First-principles data

crystal, case, functional, remark, "core-level Hf 4f7/2 binding energy (from the vacuum level of the adsorbate-free surface, calibrated to one measured line) [eV]"
fluorinated monoclinic HfO2(001) surface with 7.6 bridging F atoms per nm², "surface Hf atom (bonded to 4 O, 2 F and H, and to C of the adsorbate; 1.0 Å below the adsorbate-free surface's top heavy atom) beside intact adsorbed ZnEt2, coverage 0.95 per nm²", r2SCAN ΔSCF on r2SCAN+rVV10 geometries, "its lab check passed, but had no case like this; one of several forms of this termination; the surface is metastable, as it has a lower form; its calibration, in a metal, may not carry over; less sure for a transition metal in a compound", 22.73